First-principles data

crystal & case & theory & remark & thin-film resistivity at 295 K (5 nm thick) [μΩ cm] & thin-film resistivity at 295 K (10 nm thick) [μΩ cm] & thin-film resistivity at 295 K (20 nm thick) [μΩ cm] \\
\hline
MgCu2-type Al2Lu & (111)-oriented single crystal, current in the (111) plane at 90° to [10-1], completely diffuse boundary scattering at the surfaces & r²SCAN + a Boltzmann size-effect model & not checked against measurements; its bulk resistivity comes from a calculation that missed its lab check & 35.4 & 27.9 & 24.1 \\
ZrSi2-type LuGe2 & (110) surface orientation, [001] transport direction, no grain boundaries, purely diffuse surface scattering & r²SCAN + a Boltzmann size-effect model & not checked against measurements; its bulk resistivity comes from a calculation that missed its lab check & 26.8 & 21.4 & 18.8 \\